Computed values

## CaSr2Si2N2 (space group No. 11)
r²SCAN results
density: 3.42 g/cm³
formation energy with respect to competing phases: 102 meV/atom
cohesive energy: 4.44 eV per atom
total DOS at the Fermi energy: 0.15 per eV per atom

## MgCa2Na4Ge2N6 (space group No. 12), temperature: 300
r²SCAN results
LTC in the direction of easiest heat flow at 300 K from the phonon Boltzmann equation at the r2SCAN level: 7.38 W m⁻¹ K⁻¹
directionally averaged lattice thermal conductivity κ_l at 300 K for a monoisotopic composition (Peierls–Boltzmann equation, r2SCAN): 4.94 W m⁻¹ K⁻¹
relative weight of four-phonon processes in the scattering of heat-conducting phonons at 300 K (r2SCAN Boltzmann transport): 8.0 %
κ-weighted median phonon MFP (r2SCAN, BTE, 300 K): 22.5 nm
r2SCAN phonon thermal conductivity in the a direction at 300 K from Boltzmann transport theory: 5.21 W m⁻¹ K⁻¹
r2SCAN lattice thermal conductivity κ_L in the b direction at 300 K from the phonon Boltzmann equation: 3.87 W m⁻¹ K⁻¹

## spinel Mn2CoO4
HSE06 with independent particles, at long wavelengths results
static birefringence Δn (HSE06, IPA): 0.274
static refractive index (HSE06, independent-particle approximation): 2.09

## TiV2O4 (space group Fd-3m)
Boltzmann equation in r2SCAN+U results
remark: without scattering by spins
ratio of κ_ph along the most conductive direction to that along the least conductive (300 K, Boltzmann equation, r²SCAN+U): 1.00
lattice thermal conductivity along the least conductive direction at 300 K (BTE, r2SCAN+U): 29.85 W m⁻¹ K⁻¹
r2SCAN+U direction-averaged lattice thermal conductivity κ_L at 300 K: 29.8 W m⁻¹ K⁻¹

## MnIrSi (space group Pnma), gap: HSE06, wavelength: 365, period: 100, width: 30, height: 150
an index that was given by hand results
remark: with an index that was given by hand
wire-grid polarizer extinction ratio at 365 nm: 31.7 dB
transmittance of the wire-grid polariser at a wavelength of 365 nm: 67 %
optical constant n of the film at a wavelength of 365 nm: 2.40
film extinction coefficient at 365 nm: 3.12

## LiInSnO4 (space group Imma)
HSE06 results
E_form: -1.75 eV per atom

## AlY9Ge3S21 (space group No. 146)
r²SCAN results
magnetization M: 0.00 μB per atom

## SrP (space group No. 189)
HSE06+D3 results
calculated smallest valence-to-conduction band separation at the same k-point: 1.83 eV
density: 3.66 g/cm³
formation energy with respect to competing phases: -10 meV/atom